Calculated properties

formula, space group, theory, result
KMgCl3, P4/mbm, HSE06, calculated energy band gap 6.00 eV
Sc2Pd4ZnSn, R-3m, r2SCAN, reflectance at 450 nm 36 %; reflectance at 550 nm 32 %; reflectance at 633 nm 54 %; reflectance at 650 nm 58 %
O4Rb2SnSr, I-4, r2SCAN, Vzz(Sr) 7.03 ×10²¹ V/m²; asymmetry parameter of the electric field gradient at Sr 0.00; absolute value of the nuclear quadrupole coupling constant of strontium 51.8 MHz; highest pure quadrupole resonance frequency of strontium 8.64 MHz; Vzz(Sn) 7.19 ×10²¹ V/m²; asymmetry parameter of the electric field gradient at Sn 0.00
Cl4MgV, P2/m, r2SCAN+U+rVV10, electron effective mass m* 6.80 m₀
CuNi2Zn8, C2/m, r2SCAN, ρλ product along the least favorable axis 11.0 ×10⁻¹⁶ Ω m²
CoNi3Y2, R-3m, r2SCAN, minimum cobalt–nickel bond distance d_min 2.52 Å; minimum yttrium–nickel bond distance d_min 2.95 Å
Pd4Zn3In, R-3m, r2SCAN, width of the photon-energy range with hyperbolic dispersion 0.00 eV; mean imaginary dielectric constant ε₂ due to interband transitions at wavelengths of 800 to 2500 nm 14
Rb4CaNp3O12, Im-3m, r2SCAN, volume per atom 16.0 A^3/atom
Tl2TcF6, P-3m1, r2SCAN, F 2p electron count per atom (filled states) 5.5; F 2p-band center vs. VBM (occupied states) -4.04 eV
AgIn2Ti, P4/mmm, r2SCAN, calculated energy band gap 0.00 eV
CdCrO8Pa2, I-4, r2SCAN, average partial charge on cadmium by Bader partitioning 1.40 e; average partial charge on chromium by Bader partitioning 2.04 e; average partial charge on protactinium by Bader partitioning 3.03 e; average partial charge on oxygen by Bader partitioning -1.19 e
AsPdSr, I41md, r2SCAN, density of states at the Fermi level 0.39 per eV per atom